Simulation summary

| Crystal | Space group | Case | Theory | Remark | Result |
|---|---|---|---|---|---|
| full-Heusler Mn2TiGe | - | (110)-oriented surface, 4.1 Å film | DFT-PBEsol | doubtful | average nearest-neighbor distance 2.390 Å; film thickness measured between the outermost atomic centers 2.395 Å; shortest nearest-neighbor distance 2.368 Å |
| orthorhombic InPd3Sr2Ge4 | C222 | Al(Ge) (site 2 of 3), 1 in 12 | r2SCAN+SOC | - | near-Fermi-level density of states (DOS, window half-width ≈ 0.4 eV) 0.402 states/eV per atom |
| Au2Zn3 | Fdd2 | - | DFT-r2SCAN | - | near-Fermi-level density of states (DOS, window half-width ≈ 0.2 eV) 0.241 states/eV per atom |
| tetragonal Ba3SiO5 | I4/mcm | Cs(Ba) (8-fold site), 1 in 12 | DFT-HSE06 | doubtful: it includes the strain energy of another functional's geometry | ΔE_sub 4.71 eV |
| In6AlSb7 | I-4m2 | neutral In vacancy (site 3 of 3), 28-atom cell, from the pure elements | DFT-PBEsol | - | defect formation energy 2.45 eV |
| Rb2KTcO4 | I-4 | (100) surface, 9.5 Å film | DFT-r2SCAN | - | ionization potential (IP) 2.94 eV |
| tetragonal Cu2FeMnTe4 | P-42m | - | MACE-MPA-0 (machine-learned potential) | not the ground state; doubtful: the cell and its end members may not have kept one structure | ΔH_mix relative to MnCu3Te4 (P-43m) and MnFe3Te4 (P-43m) -38.22 meV per atom |
| HfMo2Ti2S5Se5 | Cm | - | rVV10 | doubtful: the cell and its end members may not have kept one structure | ΔH_mix relative to Hf3Ti2S5Se5 (Cm) and Mo3Ti2S5Se5 (Cm) 57.16 meV per atom |
| MoSi2-type Ti2Pd | I4/mmm | Ag substituting for Ti, 1 in 18 | DFT-r2SCAN | - | ΔE_sub 1.33 eV |
| tetragonal WCaO4 | I41/a | Ru(Ca), 10% Ru | DFT-HSE06 | - | a-axis lattice constant 5.257 Å; lattice parameter c 11.36 Å; mean distance between the dopant and its 8 nearest neighbours 2.437 Å; per-atom volume change ΔV/V0 -0.600 % |
| monoclinic Pd2Pt3Fe4 | C2/m | (001)-oriented surface, 15.3 Å film | DFT-r2SCAN | - | workfunction 4.82 eV |
| rhombohedral Pd4Hf3 | R-3 | neutral O(i), 28-atom cell, Hf-rich | SevenNet-l3i5 (machine-learned potential) | - | defect formation energy -1.69 eV |
| orthorhombic AlInO3 | Pnma | - | MACE-MPA-0+D3(BJ) (machine-learned potential) | - | ΔHf -2.50 eV/atom |
| tetragonal Zn4CaGe3 | P4/mmm | Al(Ge) (5-fold site), 1 in 12 | PET-OMAD-S (machine-learned potential) | - | ΔE_sub 0.22 eV |
| rhombohedral InZn2La4 | R-3m | neutral O(i), 28-atom cell, from the pure elements | DFT-HSE06 | doubtful: it includes the strain energy of another functional's geometry | defect formation energy -4.82 eV |
| orthorhombic MoWTaP3 | Pmm2 | neutral Va(Ta) (site 1 of 2), 48-atom cell | DFT-r2SCAN | - | average displacement of first-nearest-neighbor atoms away from the defect site -0.077 Å; maximum displacement of a host atom from its unrelaxed position 0.100 Å |
| tetragonal Al4Ga3Sr | P4/mmm | Ge(Al), 1 in 16 | WC | doubtful: it includes the strain energy of another functional's geometry | ΔE_sub 0.22 eV |
| HfZrVTe6 | R3 | - | HSE06+D3(BJ) | - | max. atomic spin moment ms 1.887 μ_B |
| LaAg3Sb2 | P-3m1 | (10-10) surface, 8.0 Å film | DFT-r2SCAN | - | specific surface energy 0.84 J/m2 |
| monoclinic GaIn6 | C2/m | neutral H(i), 28-atom cell, In-rich | MACE-MPA-0 (machine-learned potential) | doubtful: it relaxed to a cell whose proportions differ from the given one's by over 8% | defect formation energy 0.60 eV |
| cubic Zr4N | Pm-3m | C(N), 1 in 8 | r2SCAN+rVV10 | - | near-Fermi-level density of states (DOS, window half-width ≈ 0.4 eV) 0.816 states/eV per atom |
| trigonal CrKS2 | P-3m1 | (10-10)-oriented surface, 12.4 Å film | DFT-r2SCAN | - | specific surface energy 0.49 J/m2 |
| trigonal In2CaGe2 | P-3m1 | La(Ca), 1 in 6 | r2SCAN+SOC | - | near-Fermi-level density of states (DOS, window half-width ≈ 0.4 eV) 0.196 states/eV per atom |
| trigonal ordered HfS0.6Se1.4 | P3m1 | Te(S) (site 1 of 3), 1 in 9 | PBE0-1/3 | - | computed widest DOS gap near the Fermi level EF 2.338 eV; computed E_gap (HOMO-LUMO) 2.338 eV |